First-principles data

[r2SCAN meta-GGA] ErGa3–6H-SiC(0001) interface: interface energy per unit area = 1.42 J/m²